Computed values

Within PBEsol, randomly placed interstitial C atoms in NiSi (space group Pnma) (6.2 per 100 lattice sites, begun on the site that a DFT search chose) (remark: the interstitials may not be on their most stable site; a cell changed shape, which a film might not allow; not fully relaxed) is found to have a change in energy per interstitial if begun instead on the site that a learned potential chose of 0.06 eV.
Within LDA on PBEsol geometries, randomly placed interstitial O atoms in Ni2Al3 (space group #164) (12.0 per 100 lattice sites, begun near sites of Ni, with those atoms pushed between the sites instead) (remark: not fully relaxed) is found to have a change in energy per interstitial if begun instead on the site that a learned potential chose of 0.79 eV and a change in energy per interstitial if begun instead on the site that a DFT search chose of 0.57 eV.